Simulation summary

Calculations on GeS₂ [I4̄2d, No. 122] (uniaxial [001] strain of +3%) with HSE06 yield a calculated direct band gap of 3.837 eV, an E(ε) − E(0) of 1.342 meV per atom and a uniaxial stress (tension positive) of 0.603 GPa.

Calculations on Sc₂InS [R3̄m, No. 166] (uniaxial [11̄00] strain of -3%) with LDA yield an average volume per atom of 19.3 Å³ per atom.

Calculations on Rh₂CuGe [Fm3̄m, No. 225] with HSE06 yield an elastic stiffness c44 of 97.46 GPa, an isotropic Poisson ratio (VRH) of 0.336, a longitudinal sound velocity v_l (polycrystalline) of 5.558 km s⁻¹, a shear sound speed (polycrystalline) of 2.764 km s⁻¹ and a Debye temperature Θ_D from the average sound velocity of 393.0 K.

Calculations on H₈TiAs₂F₆ [P3̄m1, No. 164] with r²SCAN+D3(BJ) yield an average volume per atom of 11.1 Å³ per atom.